AlBNAs [P$\bar{6}$m2], (0001) plane strained biaxially by -0.5% by HSE06@PBE => calculated minimum direct band gap 1.281 eV